fluorine incorporated in place of oxygen in an amorphous In-Zn-O network (In-to-Zn ratio of 1 to 3) / hybrid DFT (HSE06) (remark: a learned potential made the glass; not checked against measurements; the sites that gave a value needn't be typical; some of the neutral vacancies are shallow in r2SCAN, and may ionise in a larger cell) / standard deviation over sites of the Fermi level, counted upwards from the conduction band minimum, at which the ion takes two electrons and parts into a neutral O vacancy and a distant ion (charge +1) 0.17 eV